According to hybrid DFT (HSE06), an O vacancy with added NH near the interface of amorphous Al2O3 on bixbyite In2O3(001) (0.1 Å into the a-Al2O3 from interface 1) (remark: one site in one model; shallow levels aren't counted) has a stable charge with the Fermi level at the VBM of bixbyite In2O3 of 2 e and a stable charge with the Fermi level at the CBM of bixbyite In2O3 of 0.00 e.